LuCuO2 (R-3m), (11-20) surface, 5.1 Å film by DFT (r2SCAN) => specific surface energy 1.3 J/m^2
Nb7 Ru1 (I4/mmm), (100) facet, 4.6 Å thick film by PET-OMat-S (machine-learned potential) => specific surface energy 2.2 J/m^2